EAM (force field) predicts that Zr2PdAu (space group P4/mmm) (remark: without LO-TO splitting) has a highest Γ-point phonon frequency of 185 cm⁻¹.